{"formula": "trigonal TiSnPtSe6", "sg": "P312, No. 149", "case": "2D form, 4 layers", "xc": "HISS+SOC", "conduction band minimum below the vacuum level [eV]": 5.13}
{"formula": "monoclinic Ca2AlNbO6", "sg": "P21/c, No. 14", "xc": "DFT (r2SCAN)", "V/N [A^3/atom]": 11.1}
{"formula": "tetragonal MnRuSe2", "sg": "P-4m2, No. 115", "case": "2D form, 2 layers", "xc": "rVV10", "workfunction [eV]": 4.37}
{"formula": "L12 CrPd3", "sg": "Pm-3m, No. 221", "case": "neutral interstitial H atom, 32-atom cell", "xc": "DFT (r2SCAN)", "electronic density of states near the Fermi level (within about 0.4 eV) [states/eV per atom]": 1.054, "total spin magnetic moment of the cell [μB]": 0.001, "highest spin magnetic moment among all atomic sites [μB]": 3.568}